First-principles data

LAK on r2SCAN geometries predicts that a Ga atom (neighbours O at 1.86, 1.89, 1.92, 1.97 and 2.05 Å; nearest metal Ga at 2.75 Å; 4.2 Å from the defect) at interstitial H (charge 0; as H on metal; nearest metals Zn at 1.6 Å, Ga at 3.5 Å, Ga at 4.1 Å, Ga at 4.2 Å and In at 4.4 Å) in low-density a-InGaZnO₄ model with ρ = 4.75 g·cm⁻³ (remark: a learned potential made the glass; this form is never the stable one in HSE06) has a site-projected s spin magnetisation (PAW sphere) of -0.002 electrons, a p-projected spin density integrated over the atomic PAW sphere of -0.002 electrons and a l = 2 spin population in the atom's PAW augmentation sphere of 0.000 electrons.